First-principles data

| Formula | Space group | Case | Theory | Remark | Result |
|---|---|---|---|---|---|
| Sc$_2$InAlN$_4$ | C2/m, no. 12 | - | optB88-vdW | - | hole effective mass m$_h$* harmonically averaged over directions 0.650 m_0 |
| Be$_2$Zn$_3$Se$_5$ | R3m, no. 160 | - | r²SCAN | without LO-TO splitting | highest optical phonon frequency at Γ 546 cm⁻¹ |
| InSbSSe$_2$ | P3m1, no. 156 | - | r²SCAN+D3(BJ) | - | electron effective mass 0.18 m_0 |
| ZrPtIn | F$\bar{4}$3m, no. 216 | - | LDA | - | ΔE$_f$ -0.76 eV atom⁻¹ |
| MgBe$_4$S$_2$Se$_3$ | Imm2, no. 44 | on the lattice of CdBe4S2Se3 | r²SCAN+D4 | - | ε$_∞$ (isotropic average) 5.088; n$_∞$ (orientational average) 2.256 |
| Pd$_2$InGa | P4/mmm, no. 123 | - | PBEsol | - | bulk modulus B$_0$ 143 GPa |
| L-Mg$_2$NF | - | - | RPA@r²SCAN | - | ΔE$_f$ -2.01 eV atom⁻¹ |
| TiPtSSe$_3$ | Pm, no. 6 | +1.5% biaxial strain in the (100) plane | optB88-vdW | - | mean atomic volume 22.0 Å3/atom |